First-principles data

1. an extra Co atom in amorphous Si2N2O, charge 0, mean over cells: DFT-r2SCAN (remark: a learned potential made the glass; charge or spin leaves the guest in some cells; an electronic state is unsure) Bader charge of Co (at the transition state of migration) 0.64 e, net spin moment (at the transition state of migration) 1 μB, distance from Co to its nearest atom (at the transition state of migration) 2.03 Å, strain energy of the glass (at the transition state of migration) 1.98 eV
2. OH-terminated SiO₂(101) (α-cristobalite, single silanols, 4.9 OH nm⁻²), etch step (*O)2SiF2 + SF4(g) → (*O)SiF3 + *OSF3 (SF4 breaking the Si-O back bond; once the site has reacted with 1 HF), computational cell spanning 1.63 nm² in the surface plane: r2SCAN+rVV10 (remark: charges from the smooth valence density) total Bader charge of the atoms that came from the gas (with the products adsorbed) -0.30 e